Calculated properties

We ran r2SCAN meta-GGA on La₆CoPd₂ (P2₁/c) and found that its elastic tensor component C44 is 10.6 GPa, its elastic tensor component C55 is 9.2 GPa, its elastic tensor component C66 is 13.0 GPa, its elastic tensor component C15 is -4.0 GPa, its elastic tensor component C25 is -0.9 GPa and its elastic tensor component C35 is 1.1 GPa. We ran r2SCAN meta-GGA on ScZrGe₄ (Amm2) and found that its width of the hyperbolic region is 0.00 eV and its mean imaginary part of the interband dielectric function from 800 to 2500 nm is 36. When NaLiAs2S4 (P1) is calculated with r2SCAN meta-GGA, the shear modulus is 12.8 GPa, the elastic modulus (E) is 32.4 GPa, the ν is 0.26, the density is 2.92 g/cm^3, the bulk modulus is 22.5 GPa and the universal elastic anisotropy index is 1.2. We ran r2SCAN shifted to the HSE06 gap on In₄Sn₃O₁₂ (P1̄) and found that its direct absorption edge (α = 1 μm⁻¹) is 3.10 eV, its calculated E_onset − Eg is 0.34 eV, its direct absorption edge (α = 10 μm⁻¹) is 4.12 eV, its optical absorption coefficient for vertical transitions at a wavelength of 589 nm is 0.00 per μm and its photovoltaic efficiency limit of a 0.5 μm film from direct optical transitions is 4.0 %. When HfSeS (P3m1) is calculated with r2SCAN+rVV10, the conduction-band effective mass is 0.60 m₀. When C14H17FN2O2S (P21) is calculated with HSE06 hybrid DFT, the calculated energy band gap is 4.25 eV. We ran r2SCAN+rVV10 on Ba₄SnTeI₂ (P2/m) and found that its resistivity–mean free path product along the worst axis is 899 ×10⁻¹⁶ Ω m². When SmH₂I (R3̄m) is calculated with r2SCAN+rVV10, the volume is 18.7 Å³ per atom.